Calculated properties

Compound; Symmetry; System; Functional; Remark; Result
C16H24Br4CuN2; C2, no. 5; with the lattice vectors of C16H24Cl4CuN2; r²SCAN+D3(BJ); -; maximum local spin moment 0.489 μ_B
Hf2Co3Si; P63/mmc; -; GGA-PBEsol; -; "DOS within ~0.4 eV of EF 0.834 states/eV per atom; G_VRH 99.83 GPa; VRH Young's modulus 258.6 GPa; elastic constant C11 391.5 GPa; elastic constant C12 103.4 GPa; elastic constant C13 131.4 GPa"
CoTa2B2; Immm, no. 71; -; PET-OMat-S (machine-learned potential); -; lowest Γ-point phonon frequency excluding acoustic modes (imaginary reported as negative) 160.8 cm-1
CTe2; Pa-3, no. 205; -; LDA; doubtful: it includes the strain energy of another functional's geometry; relative total energy (Ibam phase taken as zero) 196.6 meV/atom